Se₃S in P1
functional: r²SCAN+D3(BJ)
atomic volume: 28 A^3/atom

MgS in R3m
functional: HISS
electron effective mass m*: 0.28 m_e

XeC₂O₄F₂ in C2/m
functional: rVV10
remark: doubtful
directional harmonic mean hole mass ⟨1/mh*⟩⁻¹: 4.949 m_e

Ni₂AgAl₄ in R3̄m
functional: DFT (PBEsol)
incompressibility: 102 GPa